First-principles data

Au2 In9 Y3 (space group Immm) was studied in r2SCAN, where its reflectance (450 nm) equals 63 %, its reflectance (550 nm) equals 61 %, its reflectance (633 nm) equals 63 % and its reflectance (650 nm) equals 63 %.